Calculated properties

Compound, System, Functional, Remark, "E_IS − [E(neutral passivated site) + E(H2O, gas)] [eV]"
"an As dangling bond (backed by one Al, one Ga and one In) near the interface of Al2O3 on As-terminated In0.5Ga0.5As(001)", "1.1 Å into the In0.5Ga0.5As from interface 1, the upper As-terminated (001) face of In0.5Ga0.5As against Al2O3, total charge 0, reaction: As-H + H2O → As-OH + H2", r²SCAN, one path at one site in one model; an end point may not be fully relaxed; may include a change elsewhere in the stack; not checked against measurements, 0.04
a Si dangling bond (backed by three Si) near the interface of Al2O3 on Si(001), "0.5 Å into the Si from interface 2, the lower (001) face of Si against Al2O3, total charge 0, reaction: Si-H + H2O → Si-OH + H2", HSE, one path at one site in one model; the reactants have a lower arrangement; not checked against measurements, -0.16